Formula	Case	Functional	Remark	Energetically favored charge state with the Fermi level at the top of the valence band of amorphous In2O3 [e]	Stable defect charge for the Fermi level at the bottom of the conduction band of amorphous In2O3 [e]
interstitial O near the interface of amorphous HfO2 on amorphous In2O3	6.9 Å into the amorphous In2O3 from interface 1, bonded to 2 O at charge +2, bonded to 4 In at charge -2	DFT-r2SCAN	one site in one model; shallow levels aren't counted; its depth differs with its charge	2	-2